## CdNi6Ta [P4/mmm], biaxially strained by -3% in the (001) plane
BEEF-vdW results
density of states within about 0.2 eV of the Fermi level: 0.733 states/eV per atom
energy relative to the unstrained cell: 18.04 meV/atom
mean in-plane stress, positive in tension: -7.814 GPa

## Sc4Se3Sn [Cmmm]
MS2 results
computed band gap: 0.00 eV

## CdI2-type S2Si
r2SCAN+D3(BJ) results
bulk modulus: 47 GPa

## GeH6Sr [Fm-3m]
PBEsol+D3(BJ)-ATM results
mean electron effective mass: 0.36 electron masses

## Te3Zr [P4/nmm]
MACE-MPA-0 (machine-learned potential) results
elastic constant C11: 69.09 GPa
elastic constant C12: 56.26 GPa
elastic constant C13: 7.33 GPa
elastic constant C33: 47.72 GPa
elastic constant C44: 0.10 GPa

## MoCl3 [Pm-3m]
SCAN results
density of states within about 0.2 eV of the Fermi level: 1.131 states/eV per atom
mean Fermi velocity: 3.587 10⁵ m/s

## CrNb5 [Cmmm]
r2SCAN-L results
density of states within about 0.2 eV of the Fermi level: 1.276 states/eV per atom

## AuNb8 [I4/mmm]
r²SCAN results
volume: 17.9 Å³ per atom

## Cl6CuNi [R-3]
SevenNet-0 (machine-learned potential) results
volume: 21.5 Å³ per atom

## Al3Cu12Ti [Fmm2], -1% [100] uniaxial strain
EAM (force field) results
remark: doubtful: it relaxed to a cell whose proportions differ from the given one's by over 8%
energy relative to the unstrained cell: 0.540 meV/atom
uniaxial stress, positive in tension: -1.286 GPa

## C11H12FIN4O3 [P1], at a pressure of 1 GPa
r2SCAN+rVV10 results
computed smallest direct gap: 3.203 eV

## O8Ti3W [Immm], biaxially strained by +2.4% in the (001) plane
OFR2 results
remark: doubtful: the average over energy may be far from the value at the Fermi level itself, and can even change the other way
density of states within about 0.4 eV of the Fermi level: 0.469 states/eV per atom